DFT results

ordered In0.25Al0.75P0.5As0.5 in Pm, neutral missing aluminum atom (site 2 of 3), 32 atoms per supercell, pure elements as reference by PET-OMat-S+D3(BJ) (machine-learned potential) → energy of formation 3.11 eV
MoVS3Se in Pmm2, neutral selenium antisite on the sulfur site (site 3 of 3), 24 atoms per supercell, pure elements as reference by r²SCAN (remark: doubtful: it includes the strain energy of another functional's geometry) → energy of formation 0.44 eV
Nb4InSiC2 in P-6m2, neutral missing indium atom, 32 atoms per supercell, pure elements as reference by SevenNet-l3i5 (machine-learned potential) → energy of formation 1.77 eV
WMo2O8, neutral missing oxygen atom (2-fold site) in a sheet, 33 atoms per supercell, pure elements as reference by GGA-PBEsol → energy of formation 4.90 eV
La2Pt4InSi3 in P-4m2, neutral Pt vacancy (site 2 of 3), 30-atom cell, from the pure elements by MACE-MPA-0 (machine-learned potential) → energy of formation 1.96 eV
Zr2Ni4GaSb in P-3m1, neutral missing antimony atom, 32 atoms per supercell, pure elements as reference by GGA-PBEsol → energy of formation 3.24 eV
GaBP2 in Pmc21, neutral missing boron atom, 32 atoms per supercell, pure elements as reference by MS1 (remark: doubtful: it includes the strain energy of another functional's geometry) → energy of formation 3.46 eV
Sn3Ge4Si5 in Cm, neutral Sn vacancy (next to 2 Ge and 2 Si), 24-atom cell, from the pure elements by r²SCAN → energy of formation 1.74 eV
TiFeSi in Pnma, neutral Si vacancy, 24-atom cell, from the pure elements by GGA-PBEsol → energy of formation 4.52 eV
Fe2B2O5 in P-1, neutral missing oxygen atom (site 5 of 5), 36 atoms per supercell, pure elements as reference by GGA-PBEsol → energy of formation 5.43 eV
In5GaP5As in Pmm2, neutral missing phosphorus atom (site 1 of 5), 24 atoms per supercell, pure elements as reference by r²SCAN → energy of formation 2.67 eV
HfZr2Pd4As4 in P1, neutral missing palladium atom (site 1 of 4), 33 atoms per supercell, pure elements as reference by HSE (remark: doubtful: it includes the strain energy of another functional's geometry) → energy of formation 1.65 eV